{"formula": "Ba4F4Ga2MnS6", "sg": "Cmce", "xc": "DFT-r2SCAN", "magnitude of the Mn quadrupole coupling constant [MHz]": 9.43, "highest ν_NQR(Mn) [MHz]": 2.59, "EFG V_zz (Ga) [×10²¹ V/m²]": -4.62, "(V_xx − V_yy)/V_zz at the Ga site": 0.24, "magnitude of the Ga quadrupole coupling constant [MHz]": 19.1, "highest ν_NQR(Ga) [MHz]": 9.65}
{"formula": "La2NiTe", "sg": "R-3m", "xc": "r2SCAN+rVV10", "magnitude of the Ni quadrupole coupling constant [MHz]": 4.49, "highest ν_NQR(Ni) [MHz]": 2.24, "EFG V_zz (Te) [×10²¹ V/m²]": 4.68, "(V_xx − V_yy)/V_zz at the Te site": 0.00}